Computed values

Calculations on N_i migration in IrAl [Pm-3m] (at the highest saddle for diffusion in three dimensions, N next to 2 Al and 3 Ir) with r2SCAN meta-GGA (remark: the real crystal is probably full of vacancies, unlike this ideal one) yield a lower local-mode energy ħω_⊥ of nitrogen transverse to the path (frozen host) of 74 meV and a vibrational quantum of N for the higher of two modes orthogonal to the reaction coordinate (rigid host) of 107 meV.

With scalar-relativistic r2SCAN, we obtain for a single gas-phase pair of neutral Kr and Ba atoms (lowest electronic state found, the interaction energy over the bare nuclei's repulsion) (remark: not checked against measurements) a screening function χ at an internuclear separation of 1.4 Å of 0.00320, a screening function χ at an internuclear separation of 1.5 Å of 0.00249, a screening function χ at an internuclear separation of 1.6 Å of 0.00193, a screening function χ at an internuclear separation of 1.8 Å of 0.00114, a screening function χ at an internuclear separation of 2 Å of 0.000662 and a screening function χ at an internuclear separation of 2.2 Å of 0.000379.

With PBE0-D3(BJ), we obtain for gaseous GeCpMe3 a shortest centre–ligand Ge–C bond length of 1.951 Å, an upper end of the range of central Ge to ligand C distances of 3.609 Å, an IAO atomic charge at the Ge center of 1.04 e and an atoms-in-molecules (AIM) charge of the central Ge atom of 1.60 e.

With rev-vdW-DF2//r2SCAN+rVV10, we obtain for the removal of one surface atom as AlF3(g) on Al(110) slab, initially bare, with F surface coverage of 6.7 atoms per square nanometre (0.90 nm² cell) (remark: not checked against measurements; a rebuilt layer, which a real surface needn't reach; an upper bound) a removal energy at the easiest site found, with any ligands taken from the surface of 2.30 eV.

With r2SCAN meta-GGA, we obtain for an O atom (bonded to 1 In and 2 Ga; 3.00 Å from the defect) at interstitial H (charge -1; as H on metal; nearest metals Ga at 1.5 Å, In at 3.0 Å, In at 3.0 Å, Ga at 3.1 Å and Ga at 3.2 Å) in amorphous In-Ga-O with In:Ga = 1:2 (remark: such values missed their lab check; a learned potential made the glass; usually not the lowest form at this charge) a nuclear quadrupole coupling constant C_Q of ¹⁷O of 5.25 MHz and an EFG tensor asymmetry of 0.12.

With rev-vdW-DF2, we obtain for BuNH2 adsorbed on bare θ-TaN(0001), ending in Ta (coverage 1.12 per nm², intact) (remark: the same calculation in r2SCAN+rVV10 missed its lab check; the surface is metastable, as it has a lower form) an adsorption energy (negative if bound) of -1.57 eV.

With rev-vdW-DF2, we obtain for Cl in place of one Si atom 2.6 Å below the Si-terminated MnP-type RhSi(011) surface (axes b < a < c) a vertical offset of Cl above the highest atoms of the clean substrate of -2.54 Å, a Cl off-centering distance of 0.10 Å, a Cl–Rh nearest-neighbour distance of 2.42 Å, a Cl–Si nearest-neighbour distance of 2.81 Å, a q_Bader(Cl) of -0.40 e and a greatest distance moved by a host atom of 0.54 Å.

Calculations on the (10-13) surface of VSi2 [P6222] (outer planes as cut: Si/V2/Si/Si2 at depths of 0.0/0.3/0.7/1.0 Å) with r2SCAN+rVV10//rev-vdW-DF2 (remark: not checked against measurements) yield a vacuum work function of 4.17 eV. In experiments on VSi2 (P6222), the work function is 3.2 eV (298 K).

Calculations on the V_Ga-F_O complex in monoclinic Ga2O3 (charge 0, spin 1, on the Ga site with 4 O at a mean 1.84 Å and the O site with 3 Ga at a mean 1.91 Å, about C1 symmetry, nucleus: Ga with 4 O at 1.83 to 1.87 Å, 3.53 Å from the atom with the most spin) with PBEsol on HSE06 geometries (remark: the isotropic part lacks core polarization) yield an isotropic hf interaction constant a of ⁶⁹Ga of -23.9 MHz and an axial hyperfine coupling constant b of ⁶⁹Ga (with A∥ = a + 2b) of 0.68 MHz.

Calculations on gaseous WI3⁺ (triplet, cation of: tungsten triiodide) with r2SCAN-D4//ωB97X-D3(BJ) (remark: the singlet is spin-contaminated, so the true gap may differ much; a ground state's spin is unsure) yield a singlet–triplet splitting ΔEST (singlet minus triplet, no ZPE) of 0.13 eV.

Calculations on the reaction HfCp(NMe2)3 → Hf(C5H5)(NMe2)2* + NMe2* (dissociative adsorption) on monoclinic-phase HfO2(-111) with no adsorbates (1.31 nm² cell) with RPBE//r2SCAN+rVV10 (remark: not checked against measurements; a more strongly bound state lies off this path) yield an adsorption energy prior to reaction, negative for binding of 1.04 eV.

Calculations on the gas-phase dissociation IrCp(CO)(NCMe)⁻ (in loosely held pieces) → IrCp(NCMe)⁻ + CO (NCMe: acetonitrile) with ωB97M-V//ωB97X-D3(BJ) (remark: not checked against measurements) yield a dissociation energy at 0 K of 2.46 eV.